Relaxed structures from a DFT study of an adatom of Cr on free-standing monolayer 1T-SnS2

They can include metastable forms and reference structures, such as a clean host or a free molecule. Learned potentials proposed many of the starting structures, and made any amorphous part.

A slab (CrS72Sn36, charge +2, net moment 4 μB), relaxed in HSE06:
109
Lattice="21.9573 0 0 -10.9787 19.0156 0 0 0 19" pbc="T T F"
S 3.752 4.279 7.288
S 9.147 13.628 7.293
S 5.478 1.054 7.404
S 9.149 1.053 7.414
S 12.816 1.056 7.433
S 7.343 4.226 7.381
S 10.976 4.224 7.402
S 14.601 4.246 7.394
S -1.834 7.367 7.448
S 1.82 7.387 7.413
S 5.501 7.409 7.38
S 9.155 7.391 7.384
S 12.807 7.397 7.402
S 16.471 7.386 7.433
S 7.312 10.546 7.381
S 10.989 10.542 7.382
S -3.658 10.557 7.432
S -0.006 10.558 7.43
S 3.656 10.565 7.413
S 14.64 10.564 7.415
S -5.494 13.74 7.424
S -1.831 13.733 7.431
S 1.831 13.74 7.43
S 5.49 13.744 7.414
S 12.803 13.743 7.405
S -7.345 16.916 7.427
S -3.668 16.902 7.424
S 0.006 16.902 7.432
S 3.68 16.918 7.449
S 1.772 1.069 7.454
S 16.493 1.078 7.492
S 20.115 1.062 7.549
S -0.02 4.173 7.469
S 18.291 4.191 7.492
S 7.354 16.942 7.47
S 10.937 16.943 7.455
Sn 2.001 3.269 8.668
Sn 9.146 15.649 8.677
Sn 5.542 3.175 8.825
Sn 16.356 3.232 8.849
Sn 7.332 6.343 8.836
Sn 3.69 6.381 8.829
Sn 9.15 9.492 8.837
Sn 7.297 12.628 8.831
Sn 10.999 12.627 8.827
Sn 14.609 0.001 8.907
Sn 18.262 -0.002 8.946
Sn -1.848 3.198 8.946
Sn 9.154 3.169 8.857
Sn 12.771 3.176 8.869
Sn 10.973 6.341 8.853
Sn 0.007 6.361 8.891
Sn 14.613 6.366 8.869
Sn 18.281 6.361 8.906
Sn -5.492 9.517 8.876
Sn -1.832 9.516 8.888
Sn 1.828 9.519 8.869
Sn 5.491 9.506 8.851
Sn 12.809 9.502 8.857
Sn -7.311 12.671 8.864
Sn -3.658 12.678 8.881
Sn -0.005 12.679 8.884
Sn 3.648 12.671 8.869
Sn -9.138 15.827 8.875
Sn -5.485 15.842 8.877
Sn -1.831 15.843 8.881
Sn 1.821 15.842 8.889
Sn 5.472 15.826 8.892
Sn -10.967 19.007 8.936
Sn -7.298 19.013 8.875
Sn -3.651 19.01 8.864
Sn -0.01 19.011 8.876
S 7.309 2.114 10.308
S 10.967 2.112 10.325
S 14.626 2.131 10.336
S 3.621 2.156 10.256
S 1.854 5.227 10.263
S 5.484 5.278 10.272
S 9.142 5.284 10.301
S 12.799 5.286 10.313
S 16.445 5.281 10.336
S 0.01 8.447 10.338
S 3.662 8.446 10.31
S 7.32 8.449 10.294
S -3.662 8.456 10.345
S 10.973 8.454 10.302
S 14.632 8.459 10.325
S -5.494 11.624 10.328
S -1.831 11.62 10.338
S 1.832 11.618 10.329
S 5.494 11.619 10.311
S 9.148 11.625 10.274
S 12.801 11.626 10.309
S -7.332 14.79 10.326
S -3.667 14.793 10.333
S -0.001 14.789 10.338
S 3.666 14.781 10.338
S 7.375 14.793 10.267
S 10.923 14.798 10.259
S -9.152 17.96 10.339
S -5.497 17.968 10.326
S -1.837 17.96 10.328
S 1.823 17.957 10.345
S -1.824 5.285 10.364
S 5.488 17.95 10.365
S -0.109 2.054 10.523
S 18.272 2.126 10.466
S 9.144 18.072 10.519
Cr 20.114 1.059 11.712

A slab (CrS72Sn36, charge +2, net moment 4 μB), relaxed in HSE06:
109
Lattice="21.9573 0 0 -10.9787 19.0156 0 0 0 19" pbc="T T F"
S 1.893 1.086 7.386
S 5.534 1.081 7.436
S 16.423 1.081 7.433
S 20.066 1.086 7.386
S 3.688 4.245 7.444
S 18.269 4.245 7.442
S 10.978 16.825 7.419
S 9.157 1.056 7.486
S 12.8 1.056 7.485
S 0 4.19 7.494
S 7.341 4.241 7.459
S 10.978 4.228 7.472
S 14.616 4.241 7.458
S -1.825 7.391 7.496
S 1.825 7.391 7.496
S 5.492 7.403 7.481
S 9.15 7.394 7.473
S 12.806 7.394 7.473
S 16.465 7.403 7.48
S 10.978 10.538 7.466
S -3.659 10.572 7.505
S 0 10.569 7.512
S 3.659 10.572 7.506
S 7.315 10.56 7.487
S 14.642 10.56 7.487
S -1.834 13.74 7.519
S 1.833 13.74 7.519
S 9.148 13.696 7.462
S 12.809 13.695 7.461
S -5.499 13.751 7.515
S 5.499 13.751 7.515
S -7.377 16.929 7.543
S -3.678 16.904 7.515
S 0 16.903 7.513
S 3.678 16.904 7.514
S 7.377 16.929 7.542
Sn 0.001 0.011 8.578
Sn 7.351 0.005 8.941
Sn 14.606 0.005 8.939
Sn 3.753 0.062 8.859
Sn 18.204 0.062 8.856
Sn 1.892 3.221 8.876
Sn 5.536 3.204 8.897
Sn 9.163 3.177 8.929
Sn 12.794 3.177 8.927
Sn 16.421 3.204 8.894
Sn 20.064 3.222 8.874
Sn 7.33 6.349 8.928
Sn 10.978 6.339 8.93
Sn 14.627 6.349 8.926
Sn -3.674 6.365 8.929
Sn 3.674 6.365 8.93
Sn -5.488 9.508 8.944
Sn 5.488 9.508 8.944
Sn 9.145 9.49 8.932
Sn 12.812 9.49 8.931
Sn 7.306 12.647 8.945
Sn 10.978 12.611 8.913
Sn 14.651 12.647 8.946
Sn 9.157 15.744 8.912
Sn 12.801 15.743 8.91
Sn 10.978 0.003 8.951
Sn 0 6.362 8.95
Sn -1.829 9.519 8.957
Sn 1.829 9.519 8.957
Sn -3.654 12.677 8.966
Sn 0 12.68 8.972
Sn 3.654 12.677 8.966
Sn -5.476 15.838 8.981
Sn -1.825 15.844 8.969
Sn 1.825 15.844 8.968
Sn 5.476 15.839 8.98
S 0 2.025 10.304
S 3.646 2.105 10.337
S 18.311 2.105 10.334
S 7.308 2.12 10.374
S 10.979 2.118 10.391
S 14.65 2.12 10.372
S -1.832 5.256 10.374
S 1.831 5.257 10.376
S 5.485 5.275 10.373
S 9.146 5.282 10.381
S 12.811 5.281 10.38
S 16.472 5.274 10.371
S -3.658 8.446 10.399
S 0 8.446 10.409
S 3.658 8.447 10.4
S 7.318 8.448 10.39
S 10.979 8.449 10.383
S 14.64 8.447 10.39
S -5.492 11.62 10.408
S -1.831 11.621 10.419
S 1.831 11.621 10.419
S 5.491 11.62 10.408
S 9.153 11.615 10.384
S 12.804 11.615 10.384
S -7.346 14.794 10.4
S -3.665 14.796 10.427
S 0 14.794 10.424
S 3.665 14.796 10.427
S 7.345 14.795 10.4
S 10.979 14.768 10.372
S -9.249 17.974 10.36
S -5.525 17.991 10.386
S -1.836 17.966 10.411
S 1.836 17.966 10.41
S 5.525 17.991 10.384
S 9.248 17.973 10.361
Cr 10.977 18.919 11.614

A slab (CrS72Sn36, charge +1, net moment 3 μB), relaxed in HSE06:
109
Lattice="21.9573 0 0 -10.9787 19.0156 0 0 0 19" pbc="T T F"
S 1.989 1.148 7.802
S 19.984 1.148 7.787
S 10.986 16.732 7.788
S 10.966 4.218 7.941
S 14.618 4.224 7.918
S 18.277 4.241 7.91
S -1.818 7.403 7.919
S 9.136 7.387 7.941
S 12.796 7.388 7.916
S 16.458 7.398 7.902
S 10.967 10.548 7.918
S -3.651 10.57 7.91
S 0.014 10.574 7.94
S 14.636 10.554 7.903
S -5.477 13.74 7.921
S -1.815 13.742 7.941
S 12.812 13.707 7.911
S 5.49 1.053 7.972
S 9.146 1.054 7.961
S 12.807 1.051 7.956
S 16.461 1.05 7.955
S 0.003 4.216 7.966
S 3.657 4.228 7.971
S 7.313 4.222 7.954
S 1.832 7.396 7.955
S 5.487 7.394 7.959
S 3.668 10.573 7.96
S 7.314 10.565 7.955
S 1.846 13.743 7.964
S 9.14 13.731 7.955
S 5.5 13.752 7.981
S -7.326 16.91 7.967
S -3.658 16.904 7.957
S 0.011 16.906 7.962
S 3.68 16.903 7.982
S 7.351 16.921 8.012
Sn 0.002 0.001 8.633
Sn 10.98 0 9.413
Sn 14.624 0.004 9.419
Sn 18.265 0.019 9.427
Sn 1.833 3.212 9.425
Sn 5.502 3.176 9.408
Sn 9.147 3.169 9.407
Sn 12.795 3.172 9.392
Sn 16.435 3.189 9.368
Sn 20.08 3.241 9.376
Sn 7.318 6.337 9.406
Sn 10.972 6.335 9.384
Sn 14.626 6.343 9.365
Sn -3.677 6.374 9.357
Sn -0.007 6.375 9.403
Sn 3.664 6.357 9.415
Sn -5.488 9.509 9.354
Sn -1.828 9.521 9.371
Sn 1.833 9.52 9.402
Sn 5.49 9.509 9.411
Sn 9.145 9.495 9.392
Sn 12.806 9.495 9.366
Sn -7.297 12.644 9.359
Sn 10.979 12.638 9.369
Sn -3.648 12.672 9.372
Sn 0.007 12.681 9.399
Sn 3.662 12.679 9.421
Sn 7.315 12.663 9.419
Sn -5.462 15.823 9.405
Sn -1.818 15.843 9.404
Sn 1.833 15.847 9.422
Sn 9.149 15.808 9.427
Sn 12.846 15.769 9.377
Sn -7.281 18.998 9.426
Sn -3.641 19.01 9.417
Sn 5.482 15.842 9.454
S 14.639 2.129 10.846
S 18.303 2.136 10.823
S -1.869 5.331 10.826
S 12.808 5.287 10.83
S 16.462 5.292 10.813
S 10.982 8.448 10.83
S -3.668 8.466 10.814
S -0.008 8.469 10.847
S 14.64 8.452 10.811
S -5.481 11.606 10.815
S -1.831 11.619 10.834
S 9.163 11.613 10.846
S 12.814 11.61 10.814
S -7.297 14.732 10.828
S -3.648 14.774 10.849
S 11.001 14.783 10.824
S 3.611 2.085 10.855
S 7.307 2.111 10.864
S 10.976 2.115 10.856
S 1.824 5.304 10.864
S 5.482 5.273 10.863
S 9.148 5.282 10.85
S 7.32 8.448 10.856
S 3.657 8.46 10.863
S 1.829 11.623 10.86
S 5.492 11.619 10.87
S 0.002 14.787 10.861
S 3.659 14.789 10.886
S 7.333 14.783 10.884
S -5.474 17.943 10.866
S 9.102 17.932 10.944
S -1.824 17.953 10.865
S 1.83 17.963 10.871
S 5.491 17.975 10.884
S -0.091 2.356 10.989
S -8.986 17.76 10.988
Cr 0.11 0.065 11.213

A slab (CrS72Sn36, charge +1, net moment 5 μB), relaxed in HSE06:
109
Lattice="21.9573 0 0 -10.9787 19.0156 0 0 0 19" pbc="T T F"
S 7.319 16.902 7.323
S 1.86 1.073 7.36
S 5.496 1.06 7.382
S 9.141 1.06 7.38
S 12.777 1.074 7.352
S 16.441 1.052 7.356
S 20.156 1.051 7.361
S 0.006 4.225 7.38
S 3.666 4.23 7.383
S 7.318 4.226 7.385
S 10.971 4.23 7.379
S 14.633 4.226 7.375
S 18.299 4.218 7.372
S -1.828 7.393 7.381
S 1.833 7.393 7.385
S 5.488 7.387 7.383
S 9.148 7.387 7.381
S 12.805 7.393 7.382
S 16.467 7.393 7.38
S 7.319 10.529 7.359
S -3.66 10.564 7.382
S 0.002 10.564 7.382
S 3.662 10.559 7.381
S 10.975 10.559 7.38
S 14.636 10.564 7.382
S -5.491 13.735 7.382
S -1.829 13.734 7.382
S 1.836 13.735 7.374
S 5.507 13.711 7.362
S 9.131 13.711 7.362
S 12.802 13.737 7.376
S -7.317 16.907 7.381
S -3.66 16.905 7.384
S -0.004 16.906 7.377
S 3.65 16.927 7.357
S 10.989 16.928 7.362
Sn 18.297 0.021 8.741
Sn 5.47 15.835 8.742
Sn 9.168 15.835 8.743
Sn 0.063 0.036 8.791
Sn 3.68 0.004 8.831
Sn 7.319 0.001 8.836
Sn 10.957 0.003 8.826
Sn 14.573 0.037 8.783
Sn -1.825 3.183 8.823
Sn 1.844 3.185 8.831
Sn 5.494 3.172 8.838
Sn 9.144 3.172 8.835
Sn 12.794 3.185 8.825
Sn 16.462 3.184 8.819
Sn -3.66 6.344 8.828
Sn 0.001 6.344 8.833
Sn 3.66 6.337 8.838
Sn 7.319 6.333 8.838
Sn 10.977 6.337 8.835
Sn 14.637 6.344 8.83
Sn -5.488 9.508 8.832
Sn -1.831 9.508 8.832
Sn 1.825 9.504 8.833
Sn 5.482 9.487 8.831
Sn 9.155 9.487 8.83
Sn 12.812 9.504 8.832
Sn 7.319 12.603 8.791
Sn -7.314 12.674 8.83
Sn -3.659 12.675 8.833
Sn -0.005 12.674 8.83
Sn 3.65 12.665 8.824
Sn 10.989 12.664 8.825
Sn -9.134 15.843 8.825
Sn -5.484 15.844 8.834
Sn -1.835 15.844 8.832
Sn 1.814 15.843 8.821
S 18.296 2.088 10.247
S 3.679 14.802 10.249
S -0.002 2.105 10.271
S 3.657 2.111 10.284
S 7.32 2.111 10.289
S 10.982 2.111 10.278
S 14.639 2.103 10.265
S -1.833 5.277 10.28
S 1.826 5.282 10.288
S 5.488 5.282 10.29
S 9.15 5.282 10.288
S 12.811 5.281 10.284
S 16.47 5.277 10.278
S -3.66 8.449 10.283
S -0.002 8.452 10.285
S 3.657 8.453 10.288
S 7.319 8.454 10.283
S 10.98 8.452 10.287
S 14.64 8.451 10.284
S -5.49 11.62 10.284
S -1.829 11.621 10.284
S 1.832 11.624 10.282
S 5.496 11.625 10.271
S 9.142 11.625 10.271
S 12.806 11.624 10.282
S -7.324 14.789 10.282
S -3.659 14.788 10.286
S 0.005 14.79 10.28
S 7.317 14.848 10.267
S 10.957 14.802 10.251
S 5.537 17.932 10.263
S 9.097 17.93 10.266
S -9.157 17.962 10.272
S -5.49 17.956 10.288
S -1.828 17.957 10.286
S 1.838 17.963 10.266
Cr 7.314 16.905 11.677

A slab (CrS72Sn36, charge +1, net moment 5 μB), relaxed in HSE06:
109
Lattice="21.9573 0 0 -10.9787 19.0156 0 0 0 19" pbc="T T F"
S 1.878 1.084 7.343
S 20.079 1.084 7.343
S 10.979 16.847 7.344
S 5.512 1.067 7.396
S 9.154 1.057 7.418
S 12.804 1.057 7.418
S 16.446 1.067 7.396
S 0 4.212 7.425
S 3.68 4.24 7.396
S 7.332 4.233 7.408
S 10.979 4.227 7.414
S 14.626 4.233 7.408
S 18.277 4.24 7.396
S -1.828 7.393 7.426
S 1.828 7.393 7.426
S 5.492 7.399 7.418
S 9.15 7.395 7.415
S 12.807 7.395 7.415
S 16.465 7.399 7.418
S -3.658 10.565 7.429
S 0 10.564 7.432
S 3.659 10.565 7.429
S 7.317 10.56 7.419
S 10.979 10.55 7.408
S 14.64 10.56 7.419
S -5.49 13.736 7.426
S -1.83 13.733 7.433
S 1.83 13.733 7.432
S 5.49 13.736 7.426
S 9.147 13.709 7.397
S 12.811 13.709 7.397
S -7.331 16.91 7.425
S -3.662 16.902 7.426
S 0 16.902 7.428
S 3.662 16.902 7.426
S 7.331 16.91 7.425
Sn 0 0 8.597
Sn 3.709 0.02 8.831
Sn 18.25 0.02 8.831
Sn 1.872 3.201 8.831
Sn 20.086 3.201 8.831
Sn 9.142 15.794 8.832
Sn 12.815 15.794 8.832
Sn 7.338 0 8.869
Sn 10.979 0 8.874
Sn 14.62 0 8.868
Sn 5.516 3.185 8.851
Sn 9.157 3.173 8.867
Sn 12.801 3.173 8.867
Sn 16.442 3.185 8.851
Sn 7.326 6.344 8.867
Sn 10.979 6.339 8.868
Sn 14.632 6.344 8.867
Sn -3.669 6.355 8.868
Sn 0 6.351 8.878
Sn 3.669 6.355 8.869
Sn -5.489 9.508 8.874
Sn -1.829 9.512 8.88
Sn 1.83 9.513 8.88
Sn 5.489 9.508 8.875
Sn 9.148 9.5 8.868
Sn 12.81 9.5 8.867
Sn 10.979 12.647 8.852
Sn -7.31 12.661 8.869
Sn -3.655 12.675 8.881
Sn 0 12.677 8.885
Sn 3.655 12.675 8.881
Sn 7.31 12.661 8.869
Sn -5.478 15.84 8.878
Sn -1.826 15.844 8.881
Sn 1.826 15.844 8.88
Sn 5.479 15.84 8.878
S 0 2.069 10.25
S 3.655 2.11 10.29
S 7.316 2.115 10.314
S 10.979 2.114 10.322
S 14.642 2.115 10.313
S 18.303 2.11 10.29
S -1.834 5.272 10.313
S 1.834 5.272 10.314
S 5.489 5.278 10.314
S 9.149 5.282 10.319
S 12.809 5.282 10.319
S 16.468 5.278 10.313
S 0 8.448 10.333
S -3.66 8.45 10.328
S 3.66 8.45 10.328
S 7.32 8.451 10.323
S 10.979 8.452 10.319
S 14.638 8.451 10.322
S -5.49 11.621 10.329
S -1.83 11.62 10.335
S 1.831 11.62 10.335
S 5.491 11.621 10.329
S 9.152 11.623 10.314
S 12.805 11.623 10.314
S -7.329 14.792 10.314
S -3.662 14.791 10.333
S 0 14.791 10.335
S 3.662 14.791 10.333
S 7.33 14.792 10.314
S 10.979 14.796 10.291
S -9.187 17.982 10.25
S -5.496 17.968 10.314
S -1.83 17.96 10.328
S 1.831 17.96 10.328
S 5.496 17.968 10.314
S 9.186 17.981 10.25
Cr 0 0.001 11.657

A slab (CrS72Sn36, net moment 4 μB), relaxed in HSE06:
109
Lattice="21.9573 0 0 -10.9787 19.0156 0 0 0 19" pbc="T T F"
S 1.983 1.146 7.765
S 19.972 1.145 7.769
S 10.977 16.723 7.767
S 5.489 1.052 7.908
S 9.15 1.059 7.876
S 12.81 1.059 7.88
S 16.468 1.051 7.915
S -0.001 4.231 7.923
S 3.654 4.228 7.91
S 7.318 4.225 7.881
S 10.979 4.225 7.878
S 14.64 4.224 7.886
S 18.302 4.228 7.913
S -1.826 7.397 7.878
S 1.826 7.398 7.878
S 5.491 7.394 7.878
S 9.149 7.396 7.878
S 12.809 7.395 7.879
S 16.466 7.393 7.879
S -3.661 10.563 7.862
S 0 10.565 7.861
S 3.661 10.564 7.865
S 7.321 10.564 7.881
S 10.978 10.567 7.885
S 14.636 10.563 7.878
S -5.485 13.735 7.876
S -1.828 13.733 7.86
S 1.83 13.733 7.863
S 5.485 13.736 7.882
S 9.144 13.737 7.915
S 12.812 13.736 7.911
S -7.316 16.9 7.92
S -3.658 16.898 7.875
S 0.001 16.904 7.863
S 3.66 16.898 7.882
S 7.314 16.9 7.927
Sn 0 0 8.668
Sn 10.979 -0.002 9.322
Sn 5.497 3.174 9.344
Sn 9.151 3.171 9.33
Sn 12.807 3.171 9.333
Sn 7.321 6.339 9.331
Sn 10.979 6.339 9.327
Sn 14.636 6.339 9.333
Sn -3.664 6.356 9.339
Sn 0 6.36 9.35
Sn 3.664 6.355 9.337
Sn -5.488 9.509 9.322
Sn -1.83 9.513 9.314
Sn 1.83 9.514 9.315
Sn 5.488 9.509 9.323
Sn 9.149 9.505 9.334
Sn 12.808 9.505 9.333
Sn -7.306 12.665 9.337
Sn -3.655 12.674 9.312
Sn 0 12.677 9.308
Sn 3.655 12.674 9.317
Sn 7.307 12.665 9.342
Sn 10.979 12.668 9.349
Sn -5.47 15.835 9.347
Sn -1.825 15.844 9.312
Sn 1.825 15.844 9.316
Sn -3.643 19.011 9.334
Sn 3.643 19.011 9.342
Sn -1.832 3.2 9.39
Sn 1.831 3.2 9.388
Sn 16.46 3.174 9.35
Sn -9.123 15.829 9.388
Sn 5.471 15.836 9.355
Sn 9.123 15.83 9.392
Sn -7.291 19.002 9.385
Sn 7.291 19.002 9.392
S 3.657 2.111 10.805
S 7.328 2.117 10.786
S 10.978 2.112 10.778
S 14.628 2.118 10.792
S 18.3 2.112 10.81
S -1.852 5.339 10.804
S 1.852 5.339 10.802
S 5.498 5.287 10.788
S 9.152 5.284 10.779
S 12.804 5.284 10.78
S 16.46 5.289 10.791
S 10.979 8.447 10.78
S -3.663 8.47 10.776
S 0 8.476 10.778
S 3.663 8.468 10.776
S 7.318 8.451 10.779
S 14.639 8.452 10.779
S -5.476 11.609 10.775
S -1.827 11.623 10.763
S 1.826 11.622 10.765
S 5.476 11.608 10.779
S 9.149 11.61 10.792
S 12.81 11.611 10.79
S -7.28 14.743 10.801
S 7.281 14.742 10.807
S -3.639 14.778 10.776
S -0.001 14.786 10.763
S 3.638 14.778 10.782
S 10.98 14.793 10.809
S -5.429 17.95 10.799
S -1.813 17.954 10.774
S 1.811 17.954 10.778
S 5.429 17.951 10.807
S 0 2.364 10.935
S -8.929 17.833 10.933
S 8.932 17.834 10.938
Cr 0.002 -0.001 11.235

A slab (CrS72Sn36, charge -1, net moment 3 μB), relaxed in r2SCAN+rVV10:
109
Lattice="21.931 0 0 -10.9655 18.9928 0 0 0 19" pbc="T T F"
S 1.979 1.156 7.788
S 19.952 1.156 7.787
S 10.966 16.705 7.798
S -1.818 13.72 7.95
S 1.817 13.72 7.95
S 5.502 1.055 7.978
S 9.131 1.062 7.962
S 12.799 1.062 7.962
S 16.428 1.056 7.977
S 0 4.229 7.979
S 3.658 4.235 7.975
S 7.311 4.214 7.964
S 10.965 4.224 7.964
S 14.618 4.215 7.964
S 18.272 4.235 7.976
S -1.834 7.396 7.959
S 1.832 7.395 7.959
S 5.477 7.392 7.96
S 9.146 7.392 7.963
S 12.785 7.392 7.963
S 16.452 7.392 7.961
S -3.656 10.545 7.951
S 3.655 10.545 7.95
S 10.965 10.546 7.964
S -0.001 10.556 7.951
S 7.311 10.553 7.962
S 14.619 10.554 7.963
S -5.484 13.722 7.962
S 5.483 13.721 7.961
S 9.119 13.719 7.977
S 12.812 13.719 7.978
S -7.297 16.865 7.983
S -3.651 16.881 7.962
S -0.001 16.876 7.951
S 3.65 16.881 7.961
S 7.296 16.865 7.982
Sn -0.001 0.007 8.666
Sn 10.965 0.001 9.425
Sn 5.488 3.17 9.438
Sn 9.139 3.169 9.433
Sn 12.79 3.169 9.433
Sn 16.441 3.171 9.438
Sn -3.66 6.348 9.434
Sn 3.659 6.348 9.433
Sn 7.312 6.334 9.432
Sn 10.965 6.334 9.43
Sn 14.618 6.334 9.433
Sn 0 6.351 9.442
Sn -5.482 9.5 9.426
Sn -1.828 9.503 9.419
Sn 1.827 9.503 9.419
Sn 5.481 9.5 9.425
Sn 9.138 9.499 9.433
Sn 12.792 9.499 9.433
Sn -7.298 12.655 9.437
Sn -3.651 12.662 9.42
Sn -0.001 12.664 9.415
Sn 3.65 12.662 9.419
Sn 7.297 12.655 9.436
Sn 10.965 12.661 9.439
Sn -5.465 15.821 9.445
Sn -1.823 15.827 9.42
Sn 1.822 15.828 9.42
Sn 5.464 15.821 9.445
Sn -3.64 18.99 9.436
Sn 3.639 18.991 9.436
Sn -1.835 3.197 9.451
Sn 1.834 3.196 9.451
Sn -9.113 15.812 9.458
Sn 9.113 15.812 9.457
Sn -7.281 18.984 9.459
Sn 7.281 18.985 9.457
S 3.647 2.124 10.905
S 7.316 2.115 10.902
S 10.965 2.121 10.898
S 14.614 2.115 10.902
S 18.282 2.124 10.904
S -1.854 5.32 10.907
S 1.852 5.319 10.906
S 5.48 5.28 10.902
S 9.149 5.278 10.899
S 12.78 5.278 10.899
S 16.45 5.28 10.902
S 10.965 8.441 10.898
S -3.659 8.455 10.895
S -0.001 8.47 10.897
S 3.659 8.455 10.894
S 7.309 8.453 10.897
S 14.62 8.453 10.898
S -5.481 11.596 10.896
S -1.818 11.607 10.887
S 1.817 11.607 10.887
S 5.48 11.596 10.895
S 9.128 11.602 10.903
S 12.802 11.601 10.904
S -7.277 14.736 10.911
S 7.276 14.736 10.91
S -3.638 14.773 10.899
S 0 14.77 10.886
S 3.637 14.773 10.898
S 10.965 14.795 10.906
S -5.423 17.928 10.912
S -1.822 17.935 10.896
S 1.82 17.935 10.896
S 5.423 17.929 10.912
S 0 2.313 11.014
S -8.979 17.838 11.023
S 8.977 17.838 11.022
Cr -0.001 0.006 11.213

A slab (CrS72Sn36, charge -1, net moment 5 μB), relaxed in r2SCAN+rVV10:
109
Lattice="21.931 0 0 -10.9655 18.9928 0 0 0 19" pbc="T T F"
S 1.999 1.153 7.787
S 19.937 1.153 7.787
S 10.967 16.689 7.786
S 9.149 1.065 7.949
S 12.784 1.065 7.948
S -1.815 7.395 7.947
S 1.819 7.395 7.947
S 5.497 7.391 7.949
S 16.438 7.391 7.948
S 0.002 10.545 7.935
S 7.314 10.539 7.948
S 14.62 10.539 7.948
S -3.653 10.552 7.938
S 3.657 10.552 7.938
S -5.468 13.723 7.946
S -1.832 13.722 7.935
S 1.836 13.722 7.935
S 5.472 13.723 7.946
S -3.651 16.87 7.947
S 0.002 16.884 7.938
S 3.655 16.87 7.946
S 5.484 1.057 7.967
S 16.45 1.057 7.967
S 0.002 4.234 7.975
S 3.658 4.22 7.967
S 7.312 4.221 7.955
S 10.967 4.21 7.95
S 14.622 4.221 7.954
S 18.277 4.22 7.967
S 9.129 7.392 7.95
S 12.805 7.392 7.95
S 10.967 10.552 7.954
S 9.141 13.718 7.966
S 12.793 13.718 7.966
S -7.297 16.877 7.974
S 7.301 16.877 7.974
Sn 0.003 0.001 8.657
Sn 10.967 0 9.412
Sn -1.831 3.198 9.447
Sn 1.835 3.197 9.448
Sn 5.491 3.17 9.429
Sn 9.141 3.168 9.422
Sn 12.792 3.168 9.422
Sn 16.443 3.17 9.428
Sn -3.657 6.348 9.423
Sn 3.661 6.348 9.424
Sn 7.315 6.332 9.422
Sn 10.967 6.332 9.419
Sn 14.62 6.333 9.421
Sn 0.002 6.353 9.433
Sn -5.48 9.498 9.412
Sn -1.826 9.502 9.406
Sn 1.83 9.502 9.405
Sn 5.484 9.497 9.413
Sn 9.14 9.494 9.421
Sn 12.794 9.494 9.421
Sn -7.296 12.651 9.422
Sn -3.649 12.66 9.405
Sn 0.002 12.663 9.4
Sn 3.652 12.66 9.405
Sn 7.3 12.651 9.423
Sn 10.967 12.654 9.427
Sn -9.111 15.808 9.446
Sn -5.462 15.817 9.432
Sn -1.821 15.826 9.405
Sn 1.824 15.826 9.405
Sn 5.465 15.817 9.432
Sn 9.115 15.808 9.446
Sn -7.279 18.983 9.447
Sn -3.637 18.989 9.424
Sn 3.641 18.989 9.423
Sn 7.283 18.983 9.447
S 3.649 2.106 10.893
S 7.318 2.123 10.893
S 10.967 2.11 10.885
S 14.617 2.123 10.892
S 18.285 2.107 10.892
S -1.834 5.322 10.9
S 1.837 5.322 10.9
S 5.498 5.275 10.893
S 9.133 5.272 10.889
S 12.802 5.272 10.889
S 16.437 5.275 10.892
S 7.311 8.443 10.885
S 14.623 8.443 10.885
S -3.656 8.465 10.883
S 0.002 8.462 10.883
S 3.659 8.465 10.883
S 10.967 8.45 10.888
S -5.462 11.594 10.882
S -1.831 11.604 10.873
S 1.835 11.604 10.873
S 5.466 11.594 10.883
S 9.148 11.597 10.892
S 12.787 11.597 10.891
S -7.273 14.743 10.899
S 7.277 14.744 10.899
S -3.636 14.763 10.883
S 0.002 14.779 10.873
S 3.639 14.763 10.883
S 10.967 14.782 10.891
S -5.437 17.922 10.9
S -1.805 17.929 10.883
S 1.808 17.929 10.883
S 5.441 17.923 10.899
S 0.002 2.313 11.008
S -8.961 17.837 11.007
S 8.964 17.837 11.007
Cr 0.002 0 11.214
